DFT results

| Formula | Symmetry | Theory | Remark | Hole mass (harmonic mean over directions) [m_e] |
|---|---|---|---|---|
| PoTe3Cl4 | Cm, #8 | r2SCAN+D3(BJ) | doubtful | 1.909 |